Calculated properties

a free-standing (001) film of 6 cation layers cut from monoclinic (P21/c) ZrO2, 2×1 cell, bare, doped with 1 Ce for Zr per 54 Å² cell, dopants in the outermost cation layer; r2SCAN+rVV10 (remark: not checked against measurements); layer-resolved mean bond-vector change on doping, cation layer 1 from the dopant side 0.13 angstrom; layer-resolved mean bond-vector change on doping, cation layer 2 from the dopant side 0.06 angstrom; layer-resolved mean bond-vector change on doping, cation layer 3 from the dopant side 0.02 angstrom; layer-resolved mean bond-vector change on doping, cation layer 4 from the dopant side 0.01 angstrom; layer-resolved mean bond-vector change on doping, cation layer 5 from the dopant side 0.00 angstrom; layer-resolved mean bond-vector change on doping, cation layer 6 from the dopant side 0.00 angstrom
unsupported 6-cation-layer HfO2 (-111) slab cleaved from the monoclinic P21/c phase, with 2 H2O taken up on each face, doped with 1 Al for Hf and 1 interstitial H per 44 Å² cell, dopants in the second cation layer; r2SCAN+rVV10 (remark: not checked against measurements); layer-resolved mean bond-vector change on doping, cation layer 1 from the dopant side 0.10 angstrom; layer-resolved mean bond-vector change on doping, cation layer 2 from the dopant side 0.22 angstrom; layer-resolved mean bond-vector change on doping, cation layer 3 from the dopant side 0.05 angstrom; layer-resolved mean bond-vector change on doping, cation layer 4 from the dopant side 0.01 angstrom; layer-resolved mean bond-vector change on doping, cation layer 5 from the dopant side 0.00 angstrom; layer-resolved mean bond-vector change on doping, cation layer 6 from the dopant side 0.00 angstrom
7-cation-layer α-Al2O3(0001) slab (corundum, R-3c) in vacuum, indexed on a 4.8 × 4.8 × 13.0 Å cell, 2×2 cell, bare, doped with 1 Ga for Al per 78 Å² cell, dopants in the second cation layer; r2SCAN+rVV10 (remark: not checked against measurements); layer-resolved mean bond-vector change on doping, cation layer 1 from the dopant side 0.03 angstrom; layer-resolved mean bond-vector change on doping, cation layer 2 from the dopant side 0.02 angstrom; layer-resolved mean bond-vector change on doping, cation layer 3 from the dopant side 0.01 angstrom; layer-resolved mean bond-vector change on doping, cation layer 4 from the dopant side 0.00 angstrom; layer-resolved mean bond-vector change on doping, cation layer 5 from the dopant side 0.00 angstrom; layer-resolved mean bond-vector change on doping, cation layer 6 from the dopant side 0.00 angstrom
unsupported 6-cation-layer HfO2 (-111) slab cleaved from the monoclinic P21/c phase, bare, doped with 1 Si for Hf per 44 Å² cell, dopants in the outermost cation layer; r2SCAN+rVV10 (remark: not checked against measurements); layer-resolved mean bond-vector change on doping, cation layer 1 from the dopant side 0.60 angstrom; layer-resolved mean bond-vector change on doping, cation layer 2 from the dopant side 0.12 angstrom; layer-resolved mean bond-vector change on doping, cation layer 3 from the dopant side 0.04 angstrom; layer-resolved mean bond-vector change on doping, cation layer 4 from the dopant side 0.02 angstrom; layer-resolved mean bond-vector change on doping, cation layer 5 from the dopant side 0.01 angstrom; layer-resolved mean bond-vector change on doping, cation layer 6 from the dopant side 0.01 angstrom
polar o-phase (Pca21) ZrO2 (111) film with 6 layers of metal ions and vacuum on both sides, polar axis c, with 1 × (OH⁻ added on the positive face and H⁺ added on the negative face), doped with 1 Ti for Zr per 46 Å² cell, dopants in the outermost cation layer at the polarization's negative face; r2SCAN+rVV10 (remark: not checked against measurements); average bond-vector change from doping in cation layer 1, counting from the positively polarized face 0.00 angstrom; average bond-vector change from doping in cation layer 2, counting from the positively polarized face 0.00 angstrom; average bond-vector change from doping in cation layer 3, counting from the positively polarized face 0.00 angstrom; average bond-vector change from doping in cation layer 4, counting from the positively polarized face 0.01 angstrom; average bond-vector change from doping in cation layer 5, counting from the positively polarized face 0.02 angstrom; average bond-vector change from doping in cation layer 6, counting from the positively polarized face 0.11 angstrom
unsupported 6-cation-layer ZrO2 (001) slab cleaved from the monoclinic P21/c phase, 2×1 cell, bare, doped with 1 Sr for Zr and 1 O vacancy per 54 Å² cell, dopants in the outermost cation layer; r2SCAN+rVV10 (remark: not checked against measurements); layer-resolved mean bond-vector change on doping, cation layer 1 from the dopant side 0.69 angstrom; layer-resolved mean bond-vector change on doping, cation layer 2 from the dopant side 0.29 angstrom; layer-resolved mean bond-vector change on doping, cation layer 3 from the dopant side 0.12 angstrom; layer-resolved mean bond-vector change on doping, cation layer 4 from the dopant side 0.06 angstrom; layer-resolved mean bond-vector change on doping, cation layer 5 from the dopant side 0.04 angstrom; layer-resolved mean bond-vector change on doping, cation layer 6 from the dopant side 0.03 angstrom